When the etch step (*Ge)3GeF + MeOH(g) → (*Ge)3Ge(OCH3) + HF(g) (MeOH replacing F) on (111) surface of germanium with one F atop every top-layer Ge atom (1.25 nm² cell) is calculated with r²SCAN+rVV10 (remark: this method missed its lab check on barriers), the intrinsic activation energy (relative to the adsorbed reactant) is 0.46 eV, the TS energy relative to separated reactants is -0.23 eV, the backward barrier from the adsorbed product state is 0.33 eV and the max_(i<j) (Ej − Ei) along the reaction path, including desorption is 0.65 eV.
When the reaction O-H* + InMe3 → O-InMe2* + CH4 (first ligand exchange) on α-quartz SiO2(0001) hydroxylated with 9.7 geminal silanols per square nanometre (1.44 nm² cell) is calculated with ωB97M-V//r²SCAN+rVV10 with a CCSD(T) cluster correction (remark: r2SCAN+rVV10 missed its lab check on barriers), the activation barrier from the adsorbed state is 0.69 eV, the transition state energy with respect to the isolated reactants is -0.04 eV, the backward barrier from the adsorbed products is 2.14 eV and the ΔE‡_overall, largest rise from any state to a subsequent one, desorption step included is 0.69 eV.
We ran rev-vdW-DF2//r²SCAN+rVV10 on the reaction Si-H* + MgCp2 → Si-Mg(C5H5)* + CpH (ligand exchange on a hydrogen-ended surface) on H-terminated Si0.5Ge0.5(100)-(2×1) with one H per dimer atom (1.22 nm² cell) (remark: not checked against measurements; one random arrangement of the alloy) and found that its activation barrier from the adsorbed state is 1.15 eV, its transition state energy with respect to the isolated reactants is 0.71 eV, its backward barrier from the adsorbed products is 0.52 eV and its ΔE‡_overall, largest rise from any state to a subsequent one, desorption step included is 1.15 eV.
When the reaction O-H* + O-TaCl4* → (O)2TaCl3* + HCl (later ligand exchange; following O-H* + TaCl5 → O-TaCl4* + HCl; the grafted Ta is bonded to one O and two OH of the surface) on hydroxylated α-Al2O3 substrate, (0001) face, bridging OH site density 15.3 nm⁻² (1.37 nm² cell) is calculated with HSE06-D3(BJ)//r²SCAN+rVV10 (remark: r2SCAN+rVV10 missed its lab check on barriers; a higher saddle may lie on the way), the activation energy barrier (Ea) is 0.66 eV, the backward barrier from the adsorbed products is 0.28 eV and the ΔE‡_overall, largest rise from any state to a subsequent one, desorption step included is 0.79 eV.